Experiment gives HfO2 (phase not stated) an electronic permittivity of 4 (from refractive index squared) and a refractive index of 1.95 (infrared). When tetragonal hafnium oxide is calculated with DFT-PBEsol, the mean electronic dielectric constant ε<sub>∞</sub> is 5.133, the long-wavelength index of refraction (isotropic average) is 2.266 and the birefringence (n<sub>e</sub> − n<sub>o</sub>) is -0.105.